First-principles data

formula & system & method & remark & result \\
\hline
bromine–lanthanum neutral-atom pair in isolation & lowest electronic state found, relative to the separate atoms & scalar-relativistic MP2 & not checked against measurements & interaction energy (0.4 Å apart) 5303.9 eV; interaction energy (0.45 Å apart) 3759.0 eV; interaction energy (0.5 Å apart) 2762.4 eV; interaction energy (0.7 Å apart) 954.1 eV; interaction energy (0.8 Å apart) 575.4 eV; interaction energy (0.9 Å apart) 365.4 eV \\
strontium–rhodium neutral-atom pair in isolation & lowest electronic state found, relative to the separate atoms & scalar-relativistic r2SCAN & not checked against measurements & interaction energy (2.2 Å apart) -2.133 eV \\
cadmium–platinum neutral-atom pair in isolation & lowest electronic state found, relative to the separate atoms & scalar-relativistic r2SCAN & not checked against measurements; lacks spin-orbit coupling, which matters here & interaction energy (1.1 Å apart) 188.9 eV; interaction energy (1.2 Å apart) 122.3 eV; interaction energy (1.3 Å apart) 78.98 eV; interaction energy (1.4 Å apart) 50.84 eV; interaction energy (1.5 Å apart) 32.38 eV; interaction energy (1.6 Å apart) 20.20 eV \\
an isolated pair of neutral Nb and In atoms & lowest electronic state found, relative to the separate atoms & scalar-relativistic ωB97M-V & not checked against measurements & interaction energy (0.35 Å apart) 8050.5 eV; interaction energy (0.4 Å apart) 5533.1 eV; interaction energy (0.45 Å apart) 3935.3 eV; interaction energy (0.5 Å apart) 2900.7 eV; interaction energy (0.6 Å apart) 1672.9 eV; interaction energy (0.7 Å apart) 987.9 eV \\
an isolated pair of neutral Re and Bi atoms & lowest electronic state found, relative to the separate atoms & scalar-relativistic ωB97M-V & not checked against measurements & interaction energy (1 Å apart) 368.0 eV; interaction energy (1.1 Å apart) 237.3 eV \\
oxygen–cobalt neutral-atom pair in isolation & lowest electronic state found, relative to the separate atoms & scalar-relativistic Hartree-Fock & not checked against measurements & interaction energy (0.4 Å apart) 869.7 eV; interaction energy (0.45 Å apart) 604.7 eV; interaction energy (0.5 Å apart) 422.5 eV; interaction energy (0.6 Å apart) 216.0 eV; interaction energy (0.7 Å apart) 118.5 eV; interaction energy (0.8 Å apart) 69.50 eV \\
cobalt–xenon neutral-atom pair in isolation & lowest electronic state found, relative to the separate atoms & scalar-relativistic r2SCAN & not checked against measurements & interaction energy (0.3 Å apart) 8951.0 eV; interaction energy (0.35 Å apart) 6027.6 eV; interaction energy (0.4 Å apart) 4228.1 eV; interaction energy (0.45 Å apart) 3019.0 eV; interaction energy (0.5 Å apart) 2152.6 eV; interaction energy (0.6 Å apart) 1161.4 eV \\
an isolated pair of neutral I and Re atoms & lowest electronic state found, relative to the separate atoms & scalar-relativistic MP2 & not checked against measurements & interaction energy (1.1 Å apart) 208.8 eV \\
neutral Mo atom interacting with a second neutral Mo atom in vacuum & lowest electronic state found, relative to the separate atoms & scalar-relativistic LDA & not checked against measurements & interaction energy (1.3 Å apart) 29.80 eV; interaction energy (1.4 Å apart) 13.60 eV; interaction energy (1.5 Å apart) 3.944 eV; interaction energy (1.6 Å apart) -1.566 eV; interaction energy (1.8 Å apart) -5.758 eV; interaction energy (2 Å apart) -5.804 eV \\
an isolated pair of neutral O and Hf atoms & lowest electronic state found, relative to the separate atoms & scalar-relativistic MP2 & not checked against measurements & interaction energy (0.2 Å apart) 9071.8 eV; interaction energy (0.25 Å apart) 5532.3 eV; interaction energy (0.3 Å apart) 3590.2 eV; interaction energy (0.35 Å apart) 2396.2 eV; interaction energy (0.4 Å apart) 1642.9 eV; interaction energy (0.45 Å apart) 1160.4 eV \\
an isolated pair of neutral O and Sn atoms & lowest electronic state found, relative to the separate atoms & scalar-relativistic Hartree-Fock & not checked against measurements & interaction energy (1.1 Å apart) 42.13 eV; interaction energy (1.2 Å apart) 24.11 eV; interaction energy (1.3 Å apart) 12.64 eV; interaction energy (1.4 Å apart) 5.634 eV; interaction energy (1.5 Å apart) 1.570 eV; interaction energy (1.6 Å apart) -0.596 eV \\
arsenic–antimony neutral-atom pair in isolation & lowest electronic state found, relative to the separate atoms & scalar-relativistic LDA & not checked against measurements & interaction energy (0.3 Å apart) 10049.8 eV; interaction energy (0.35 Å apart) 6791.0 eV; interaction energy (0.4 Å apart) 4798.2 eV; interaction energy (0.45 Å apart) 3379.4 eV; interaction energy (0.5 Å apart) 2426.9 eV; interaction energy (0.6 Å apart) 1358.6 eV \\
helium–cesium neutral-atom pair in isolation & lowest electronic state found, relative to the separate atoms & scalar-relativistic r2SCAN & not checked against measurements & interaction energy (0.1 Å apart) 7345.6 eV; interaction energy (0.125 Å apart) 5093.4 eV; interaction energy (0.15 Å apart) 3736.2 eV; interaction energy (0.2 Å apart) 2231.2 eV; interaction energy (0.25 Å apart) 1428.7 eV; interaction energy (0.3 Å apart) 955.9 eV \\
barium–tungsten neutral-atom pair in isolation & lowest electronic state found, relative to the separate atoms & scalar-relativistic MP2 & not checked against measurements & interaction energy (0.4 Å apart) 8696.7 eV; interaction energy (0.8 Å apart) 810.2 eV; interaction energy (0.9 Å apart) 501.3 eV; interaction energy (1 Å apart) 318.0 eV; interaction energy (1.1 Å apart) 204.4 eV \\
lithium–hafnium neutral-atom pair in isolation & lowest electronic state found, relative to the separate atoms & scalar-relativistic PBE0 & not checked against measurements & interaction energy (0.4 Å apart) 679.5 eV; interaction energy (0.45 Å apart) 487.7 eV; interaction energy (0.5 Å apart) 356.6 eV; interaction energy (0.6 Å apart) 201.6 eV \\
fluorine–yttrium neutral-atom pair in isolation & lowest electronic state found, relative to the separate atoms & scalar-relativistic ωB97M-V & not checked against measurements & interaction energy (0.15 Å apart) 11526.7 eV; interaction energy (0.2 Å apart) 6775.6 eV; interaction energy (0.25 Å apart) 4279.4 eV; interaction energy (0.3 Å apart) 2806.8 eV; interaction energy (0.35 Å apart) 1909.5 eV; interaction energy (0.4 Å apart) 1346.4 eV \\
cobalt–cadmium neutral-atom pair in isolation & lowest electronic state found, relative to the separate atoms & scalar-relativistic PBE0 & not checked against measurements & interaction energy (1.3 Å apart) 40.45 eV; interaction energy (1.4 Å apart) 26.80 eV; interaction energy (1.5 Å apart) 17.53 eV; interaction energy (1.6 Å apart) 11.35 eV; interaction energy (1.8 Å apart) 4.513 eV; interaction energy (2 Å apart) 1.534 eV \\
an isolated pair of neutral B and Tl atoms & lowest electronic state found, relative to the separate atoms & scalar-relativistic Hartree-Fock & not checked against measurements & interaction energy (0.2 Å apart) 6431.9 eV; interaction energy (0.25 Å apart) 3991.0 eV; interaction energy (0.3 Å apart) 2633.6 eV; interaction energy (0.35 Å apart) 1792.6 eV; interaction energy (0.4 Å apart) 1257.3 eV; interaction energy (0.45 Å apart) 909.9 eV \\
an isolated pair of neutral P and Cd atoms & lowest electronic state found, relative to the separate atoms & scalar-relativistic LDA & not checked against measurements & interaction energy (1.2 Å apart) 43.92 eV; interaction energy (1.3 Å apart) 28.68 eV; interaction energy (1.4 Å apart) 18.67 eV; interaction energy (1.5 Å apart) 11.96 eV; interaction energy (1.6 Å apart) 7.422 eV; interaction energy (1.8 Å apart) 2.342 eV \\
an isolated pair of neutral Al and Os atoms & lowest electronic state found, relative to the separate atoms & scalar-relativistic PBE0 & not checked against measurements & interaction energy (0.6 Å apart) 780.0 eV; interaction energy (0.7 Å apart) 459.7 eV; interaction energy (0.8 Å apart) 283.8 eV \\
titanium–mercury neutral-atom pair in isolation & lowest electronic state found, relative to the separate atoms & scalar-relativistic r2SCAN & not checked against measurements; r2SCAN's free Ti atom has a configuration that isn't the lowest in CCSD(T) & interaction energy (1.6 Å apart) 15.36 eV; interaction energy (1.8 Å apart) 6.866 eV; interaction energy (2 Å apart) 2.804 eV; interaction energy (2.2 Å apart) 0.873 eV; interaction energy (2.4 Å apart) 0.001 eV; interaction energy (2.6 Å apart) -0.344 eV \\
technetium–lanthanum neutral-atom pair in isolation & lowest electronic state found, relative to the separate atoms & scalar-relativistic LDA & not checked against measurements & interaction energy (0.8 Å apart) 638.0 eV; interaction energy (0.9 Å apart) 399.3 eV; interaction energy (1 Å apart) 247.2 eV; interaction energy (1.1 Å apart) 150.7 eV; interaction energy (1.2 Å apart) 90.14 eV; interaction energy (1.3 Å apart) 52.35 eV \\
an isolated pair of neutral Mn and Ni atoms & lowest electronic state found, relative to the separate atoms & scalar-relativistic MP2 & not checked against measurements; less sure, as one determinant describes the pair poorly; far from CCSD(T), as second order isn't enough & interaction energy (1.4 Å apart) 7.563 eV \\
carbon–lutetium neutral-atom pair in isolation & lowest electronic state found, relative to the separate atoms & scalar-relativistic MP2 & not checked against measurements & interaction energy (1.2 Å apart) 11.96 eV; interaction energy (1.4 Å apart) 2.369 eV; interaction energy (1.5 Å apart) 0.089 eV; interaction energy (1.6 Å apart) -1.283 eV \\
helium–lead neutral-atom pair in isolation & lowest electronic state found, relative to the separate atoms & scalar-relativistic ωB97M-V & not checked against measurements & interaction energy (0.35 Å apart) 764.3 eV; interaction energy (0.4 Å apart) 542.2 eV; interaction energy (0.45 Å apart) 393.1 eV; interaction energy (0.5 Å apart) 291.2 eV \\
chlorine–thallium neutral-atom pair in isolation & lowest electronic state found, relative to the separate atoms & scalar-relativistic ωB97M-V & not checked against measurements; lacks spin-orbit coupling, which matters here & interaction energy (1 Å apart) 157.2 eV; interaction energy (1.1 Å apart) 102.6 eV; interaction energy (1.2 Å apart) 67.65 eV; interaction energy (1.3 Å apart) 44.47 eV; interaction energy (1.4 Å apart) 28.72 eV; interaction energy (1.5 Å apart) 17.88 eV \\
carbon–antimony neutral-atom pair in isolation & lowest electronic state found, relative to the separate atoms & scalar-relativistic PBE0 & not checked against measurements & interaction energy (1.1 Å apart) 34.28 eV; interaction energy (1.2 Å apart) 20.22 eV; interaction energy (1.3 Å apart) 10.77 eV; interaction energy (1.4 Å apart) 4.598 eV; interaction energy (1.5 Å apart) 0.731 eV; interaction energy (1.6 Å apart) -1.549 eV \\
iridium–thallium neutral-atom pair in isolation & lowest electronic state found, relative to the separate atoms & scalar-relativistic CCSD(T) & not checked against measurements; lacks spin-orbit coupling, which matters here & interaction energy (1.2 Å apart) 150.8 eV; interaction energy (1.3 Å apart) 97.78 eV; interaction energy (1.4 Å apart) 63.20 eV; interaction energy (1.5 Å apart) 40.53 eV; interaction energy (1.6 Å apart) 25.62 eV; interaction energy (2 Å apart) 1.999 eV \\
beryllium–potassium neutral-atom pair in isolation & lowest electronic state found, relative to the separate atoms & scalar-relativistic MP2 & not checked against measurements & interaction energy (2.2 Å apart) 1.503 eV; interaction energy (2.4 Å apart) 0.970 eV; interaction energy (2.6 Å apart) 0.567 eV; interaction energy (2.8 Å apart) 0.276 eV; interaction energy (3 Å apart) 0.123 eV \\
an isolated pair of neutral Zn and Pd atoms & lowest electronic state found, relative to the separate atoms & scalar-relativistic ωB97M-V & not checked against measurements & interaction energy (1.3 Å apart) 37.84 eV; interaction energy (1.4 Å apart) 23.45 eV; interaction energy (1.5 Å apart) 14.27 eV; interaction energy (1.6 Å apart) 8.412 eV; interaction energy (1.8 Å apart) 2.320 eV; interaction energy (2 Å apart) -0.028 eV \\
fluorine–sulfur neutral-atom pair in isolation & lowest electronic state found, relative to the separate atoms & scalar-relativistic LDA & not checked against measurements & interaction energy (0.35 Å apart) 945.9 eV; interaction energy (0.4 Å apart) 677.7 eV; interaction energy (0.45 Å apart) 504.2 eV; interaction energy (0.5 Å apart) 387.5 eV; interaction energy (0.6 Å apart) 234.1 eV; interaction energy (0.7 Å apart) 129.7 eV \\
hydrogen–silver neutral-atom pair in isolation & lowest electronic state found, relative to the separate atoms & scalar-relativistic LDA & not checked against measurements & interaction energy (0.6 Å apart) 55.98 eV; interaction energy (0.7 Å apart) 30.48 eV; interaction energy (0.8 Å apart) 16.49 eV; interaction energy (0.9 Å apart) 8.418 eV; interaction energy (1 Å apart) 3.600 eV; interaction energy (1.1 Å apart) 0.684 eV \\